Calculated properties

Within AMSET (on r2SCAN's bands), CdAlSbSe in Pca21 is found to have an electron drift mobility in the PV cell of 665.2 cm² V⁻¹ s⁻¹ and a μ$_{p}$ in the cell of 102.5 cm² V⁻¹ s⁻¹.
YMn2CmO3Se2 in C222 was studied in r²SCAN, where its stabilization energy of the lowest collinear or noncollinear state relative to the ferromagnet equals 156 meV per magnetic atom.
Within r²SCAN, lanthanum monofluoride in P321 is found to have a mass density of 6.04 g/cm^3, a decomposition energy ΔE$_{d}$ (compound minus competing phases) of 37 meV/atom, a cohesive energy of 5.37 eV per atom and an electronic DOS g(E$_{F}$) of 0.31 per eV per atom.
MnGeO4 in Pmma was studied in r²SCAN, where its volume per atom equals 9.2 Å³ per atom.
PdTiO2 in Pm was studied in r2SCAN+U+rVV10, where its formation energy equals -2.36 eV per atom.
Within r²SCAN, magnesium metasilicate in Fmmm is found to have a formation energy of -2.88 eV per atom. In the lab, MgSiO3 (orthoenstatite, Pbca) shows a formation enthalpy of -1546 kJ/mol (298 K).
Within r²SCAN, Mn3Ir2Al in Fd-3m is found to have a bulk elastic modulus of 140 GPa.
Within r2SCAN+U+rVV10, Pb$_{2}$TiO$_{3}$ in P4/mmm is found to have a net magnetization of 0.00 μB per atom.